r2SCAN gives YFeC in Pnma, No. 62 (remark: the magnetic order is undecided) an E(lowest non-FM order) − E(FM) of -2 meV per magnetic atom.

r2SCAN gives Mn3FeIr2 in Amm2, No. 38 (remark: the magnetic order is undecided) an E(lowest non-FM order) − E(FM) of -300 meV per magnetic atom.

r2SCAN+U gives Lu2CuFeO5 in P-6m2, No. 187 an E(lowest non-FM order) − E(FM) of -178 meV per magnetic atom.

r2SCAN+U gives lithium nickel dioxide in I41/amd, No. 141 an E(lowest non-FM order) − E(FM) of -7 meV per magnetic atom.

r2SCAN+U+rVV10 predicts that CrSnF7 in P2/c has an E(lowest non-FM order) − E(FM) of -4 meV per magnetic atom.

r2SCAN+U gives ZnWO3 in Fddd, No. 70 an E(lowest non-FM order) − E(FM) of -259.8 meV per magnetic atom.

r2SCAN predicts that La2YFe4Rh2Si6 in I4/mmm, No. 139 has an E(lowest non-FM order) − E(FM) of -29 meV per magnetic atom.

r2SCAN+U gives dititanium trioxide in C2/m, No. 12 an E(lowest non-FM order) − E(FM) of -43 meV per magnetic atom.

r2SCAN+U+rVV10 gives NaNi3O6 in C2/m, No. 12 (remark: the magnetic order is undecided) an E(lowest non-FM order) − E(FM) of 0.0 meV per magnetic atom.

r2SCAN predicts that Ca2La4Ni3N6 in Immm, No. 71 (remark: the magnetic order is undecided) has an E(lowest non-FM order) − E(FM) of -2 meV per magnetic atom.

r2SCAN gives Nb6CrGa3N2 in R32 an E(lowest non-FM order) − E(FM) of -29 meV per magnetic atom.

r2SCAN gives Cr3Mo3N5 in Cm, No. 8 an E(lowest non-FM order) − E(FM) of -187 meV per magnetic atom.

r2SCAN+rVV10 gives Cu2Mo2Te5 in P-3m1, No. 164 (remark: the magnetic order is undecided) an E(lowest non-FM order) − E(FM) of 0.0 meV per magnetic atom.

r2SCAN gives BaIr2O5 in P-1 an E(lowest non-FM order) − E(FM) of -9 meV per magnetic atom.

r2SCAN gives BaMnSbSe4 in C2/m an E(lowest non-FM order) − E(FM) of -19 meV per magnetic atom.

r2SCANh predicts that Li27Mg6Mn5N22 in P1 has an E(lowest non-FM order) − E(FM) of 1 meV per magnetic atom.

r2SCAN predicts that Cr2InC in P63/mmc, No. 194 has an E(lowest non-FM order) − E(FM) of -147 meV per magnetic atom.